DFT results

compound; symmetry; case; method; remark; result
amorphous In-Ga-Zn-O (In:Ga:Zn = 1:2:1); -; "Ga atom (bonded to 5 O; 3.39 Å from the defect) at an O vacancy holding one H (charge -1; as H on metal; the missing O was bonded to 1 In and 2 Ga; nearest metals Ga at 1.7 Å, Ga at 2.1 Å, Ga at 2.5 Å, In at 3.2 Å and In at 3.4 Å)"; r2SCAN meta-GGA; "such values missed their lab check; a learned potential made the glass; metals trap two of the electrons, and in HSE06 such forms are almost never as stable as charge +1; includes a lasting rearrangement of the glass"; "⁷¹Ga C_Q -16.9 MHz; asymmetry parameter η of the electric field gradient tensor 0.58"
amorphous In-Zn-O with In:Zn = 1:5; -; "Zn atom (neighbours O at 1.83, 1.86 and 1.95 Å; nearest metal Zn at 2.95 Å; 2.75 Å from the defect) at interstitial H (charge +1; as a hydroxyl; nearest metals Zn at 2.2 Å, Zn at 2.3 Å, Zn at 2.5 Å, Zn at 2.8 Å and Zn at 2.9 Å)"; HSE06 on r2SCAN geometries; "such values missed their lab check; a learned potential made the glass"; "⁶⁷Zn C_Q 58.8 MHz; asymmetry parameter η of the electric field gradient tensor 0.42"
Si2CN4; #41; vanadium dopant on a C site, μ_V = -2.71 eV and μ_C = 0 eV, referenced to the elements; r2SCAN with HSE06 band edges; "not converged with the cell's size; the host itself is unstable; the chemical potentials are unsure; not checked against measurements"; formation energy in the +2 charge state with the Fermi level at the valence band maximum 1.48 eV
Σ9 (221) symmetric tilt boundary about [1-10] in fcc Al, with Cd on an Al site; -; GB coverage of one Cd atom per 0.48 nm², uniaxial strain along the GB normal at 0 K with no lateral strain, 80-site bicrystal supercell, shortest dimension 5.6 Å, 14 Å between GBs, zero strain at the solute-free bicrystal length, positive in tension; r2SCAN meta-GGA; -; "normal stress at 18% strain 9.0 GPa; normal stress at 19.5% strain 9.5 GPa; normal stress at 20.25% strain 9.7 GPa"
amorphous Ga-Zn-O with Ga:Zn = 1:2; -; "Zn atom (with a share of the trapped electrons; neighbours O at 1.88 and 1.99 Å; nearest metal Zn at 2.40 Å; 1.77 Å from the defect) at an O vacancy holding one H (charge -1; as H on metal; the missing O was bonded to 1 Ga and 3 Zn; nearest metals Zn at 1.8 Å, Zn at 1.9 Å, Zn at 1.9 Å, Ga at 2.3 Å and Zn at 3.2 Å)"; HSE06 ΔSCF on r2SCAN geometries; "not checked against measurements; a learned potential made the glass; metals trap two of the electrons, and in HSE06 such forms are almost never as stable as charge +1; without the cell's charged background, about 0.2 eV higher per unit of positive charge"; Zn 2p core-level shift (CLS) from the mean Zn binding energy in the pristine film -0.10 eV
Sn_5 cluster on H-terminated 4H-SiC(0001) (one H per top-layer Si atom); -; energetically preferred flat adsorption geometry; r2SCAN+rVV10; the flat form may be barely stable, or a saddle; "closest Sn···Sn contact within the cluster 2.83 angstrom; d_min to surface H 2.80 angstrom; Bader charge transfer from the cluster to the support (positive when the cluster loses electrons) 0.08 e; sum of the Hirshfeld spin moments of the cluster atoms 2.0 μB; E_adh, frozen free-cluster reference (positive = bound) 0.64 eV"
α-Al2O3; -; Hg dopant on an Al site, charge +1, spin 1, about C3 symmetry, nucleus: O with 3 Al at 1.84 to 1.97 Å and 1 Hg at 2.06 Å, 2.06 Å from the atom with the most spin, mean of 3 alike; r2SCAN on HSE06 geometries; -; "eQV_zz/h at the ¹⁷O nucleus -5.56 MHz; spin density integrated over the atom's Voronoi cell 0.210 electrons"
amorphous In-Zn-O with In:Zn = 1:2; -; "O atom (bonded to 1 In and 3 Zn; 3.38 Å from the defect) at an O vacancy holding one H (charge +1; as H on metal; the missing O was bonded to 4 Zn; nearest metals Zn at 1.9 Å, Zn at 1.9 Å, Zn at 2.4 Å, Zn at 3.1 Å and Zn at 3.2 Å)"; r2SCAN meta-GGA; "such values missed their lab check; a learned potential made the glass"; "¹⁷O quadrupole coupling constant (C_Q) -3.46 MHz; asymmetry parameter η of the electric field gradient tensor 0.85"
O-site N with added H close to the a-HfO2/a-In3GaZn2O8 interface; -; 0.5 Å from interface 1 on the amorphous In3GaZn2O8 side; HSE06 hybrid DFT; "one site in one model; includes a wider rearrangement of the stack; its depth differs with its charge; the passivant doesn't stay bonded at the defect; a nearby site is lower; a lower state of another sort isn't counted; not checked against measurements"; binding energy with respect to atomic H (positive = exothermic binding), q = +4 → +4 3.47 eV
the aqueous cleavage of the Ga-O bond of Ga(OH)2(H2O)-OSi(OH)3 (a cluster model of a silicate of Ga) by acid hydrolysis with H3O⁺; -; 3 further explicit waters, etchant at 1 mol/L, hydrolysis; ωB97M-V/SMD//B3LYP-D4; "this method missed its lab check; includes the metal's uptake of water; the metal may hold too few waters; forms with a further bridge, which can be much lower, were left out"; "Gibbs free energy of the reactant complex relative to the separated reactants at 25 °C -14.4 kJ/mol; product-complex free energy at 25 °C, referenced to the free reactants 1.3 kJ/mol"
inward diffusion of O at the Cu(111) surface; -; the most weakly bound atom of an adsorbed layer of 5.9 O atoms/nm² (3 per cell), with the others left on the surface, from its most stable site up to 2.15 Å deep to that 2.15 to 4.3 Å deep; BEEF-vdW on rescaled rev-vdW-DF2 geometries; "not checked against measurements; a host atom moved far off its site; the saddle leads to a state with another adatom moved"; overall electronic energy barrier (w/o ZPVE) 0.93 eV
H2PO4⁻ attack on a MoO2(OH)-OMoO2OH cluster representing MoO3 with Mo–O bond rupture in aqueous medium; -; pathway other than the lowest located, new ligand first coordinates at the metal center, 3 additional waters treated explicitly, 1 molar etchant; PBE0-D3(BJ)/SMD//B3LYP-D4; "this method missed its lab check; the vibrations don't confirm a saddle; the metal has fewer neighbors than in many solids, so may react far more easily than its film; the metal may hold too few waters; ωB97M-V's barriers on metals are below measured ones; forms with a further bridge, which can be much lower, were left out"; Gibbs free energy of activation ΔG‡ at 25 °C for the greatest climb from the reactants or any previously reached minimum 28.1 kJ/mol